First-principles data

1. amorphous Ga-Zn-O with Ga:Zn = 2:1, Zn atom (bonded to 5 O at 1.93 to 2.37 Å), quenched structure 8, no defects: HSE06 on r²SCAN geometries (remark: such values missed their lab check; a learned potential made the glass) ⁶⁷Zn C_Q 31.6 MHz